Calculations on La4Sn2N [I4/mmm] with r2SCAN yield a N(EF) with SOC of 0.69 per eV per atom.
With r2SCAN+U+rVV10, we obtain for Ag2MnAuCl6 [P1] a N(EF) with SOC of 0.16 per eV per atom.
Calculations on LaIr2Al10 [Cmcm] with r2SCAN yield a N(EF) with SOC of 0.32 per eV per atom and an E_coh (SOC) of 4.65 eV atom⁻¹.
With r2SCAN, we obtain for HfAgAu4 [C2/m] a N(EF) with SOC of 0.47 per eV per atom.
Calculations on Y6RuTe2 [P-62m] with r2SCAN+rVV10 yield a N(EF) with SOC of 0.80 per eV per atom.
With r2SCAN, we obtain for La21Mn8C12Bi7 [Fm-3m] a N(EF) with SOC of 0.35 per eV per atom.
With r2SCAN, we obtain for Ni2Rh4IrPt2 [C2/m] a N(EF) with SOC of 1.15 per eV per atom and an E_coh (SOC) of 5.21 eV atom⁻¹.
With r2SCAN, we obtain for Y2Au4AlSi3 [P-4m2] a N(EF) with SOC of 0.24 per eV per atom.
Calculations on Mg8PdPt2 [Immm] with r2SCAN yield a N(EF) with SOC of 0.31 per eV per atom.
Calculations on YbUTe4 [Imm2] with r2SCAN+rVV10 yield a N(EF) with SOC of 1.07 per eV per atom.
Calculations on Zr4AuC2 [Cmcm] with r2SCAN yield a N(EF) with SOC of 0.54 per eV per atom.
With r2SCAN, we obtain for Hf3Ni2CuAl3 [P-62m] a N(EF) with SOC of 0.37 per eV per atom and an E_coh (SOC) of 5.23 eV atom⁻¹.
With r2SCAN, we obtain for Ti5ZnBi2 [I4/mcm] a N(EF) with SOC of 0.64 per eV per atom.
Calculations on CaRuSn2 [Cmcm] with r2SCAN yield a N(EF) with SOC of 0.52 per eV per atom.
Calculations on Tl3Co2Br8 [P-1] with r2SCAN+U+rVV10 yield a N(EF) with SOC of 0.39 per eV per atom.
With r2SCAN, we obtain for CaAu2GaGe [P4/nmm] a N(EF) with SOC of 0.41 per eV per atom.
Calculations on Y2Au3Al4Ge [P-4m2] with r2SCAN yield a N(EF) with SOC of 0.36 per eV per atom.
With r2SCAN, we obtain for HfTi3In3 [P63/m] a N(EF) with SOC of 0.40 per eV per atom.
With r2SCAN+rVV10, we obtain for Sn4BiSb3 [Pm-3m] a N(EF) with SOC of 0.47 per eV per atom.
With r2SCAN, we obtain for Ba2MgPd3Sn4 [P-4m2] a N(EF) with SOC of 0.50 per eV per atom.
Calculations on Pd3Au2Bi2 [C2/m] with r2SCAN yield a N(EF) with SOC of 0.35 per eV per atom.
With r2SCAN, we obtain for Pd8Al2Sn [Immm] a N(EF) with SOC of 0.31 per eV per atom.
Calculations on colusite Cu13Ge3WS16 with r2SCAN yield a N(EF) with SOC of 0.28 per eV per atom.
With r2SCAN, we obtain for HfRh2Cu [Fm-3m] a N(EF) with SOC of 0.72 per eV per atom and an E_coh (SOC) of 5.74 eV atom⁻¹.
With r2SCAN, we obtain for Cr5Ir6Ga [Immm] a N(EF) with SOC of 0.88 per eV per atom.
Calculations on Ta4C2SbP [P-6m2] with r2SCAN yield a N(EF) with SOC of 0.40 per eV per atom.
Calculations on Pd2Ag4Au3 [C2/m] with r2SCAN yield a N(EF) with SOC of 0.28 per eV per atom.
Calculations on TiNb2Ir3 [Cmmm] with r2SCAN yield a N(EF) with SOC of 0.83 per eV per atom and an E_coh (SOC) of 6.77 eV atom⁻¹.
With r2SCAN, we obtain for PuRhH3 [Pm-3m] a N(EF) with SOC of 0.63 per eV per atom.
With r2SCAN+rVV10, we obtain for Ba2LaAl2Sb4 [C2/m] a N(EF) with SOC of 0.43 per eV per atom.
With r2SCAN, we obtain for Ca2PtGa2 [C2/m] a N(EF) with SOC of 0.52 per eV per atom.
With r2SCAN, we obtain for Ba2Ag3Au [Fmmm] a N(EF) with SOC of 0.35 per eV per atom.